First-principles data

Task: estimate the r2SCAN on HSE06 geometries result for O on C's site next to Ti on Si's site in 4H-SiC (space group P63mc) (4H polytype, charge -1, spin 1/2, on the hexagonal site of C and the quasi-cubic site of Si, about Cs symmetry, nucleus: Si with 3 C at 1.88 to 1.93 Å and 1 Ti at 2.61 Å, 2.61 Å from the atom with the most spin) (remark: the isotropic part lacks core polarization).
Answer: ²⁹Si Fermi contact term 95.0 MHz and axial component b of the ²⁹Si hyperfine tensor (A∥ = a + 2b) 6.66 MHz

Q: What does DD-PBE0 on HSE06 geometries give for an interstitial Ca atom in Si (elemental silicon) (charge 0, spin 1, about C3v symmetry, nucleus: Si with 4 Si at 2.36 Å, 7.07 Å from the atom with the most spin, mean of 6 alike) (remark: probably depends on the cell's size; rough, as it's sensitive to the k-mesh; the isotropic part lacks core polarization)?
A: The ²⁹Si Fermi contact term is -10.3 MHz and the axial component b of the ²⁹Si hyperfine tensor (A∥ = a + 2b) is -0.07 MHz.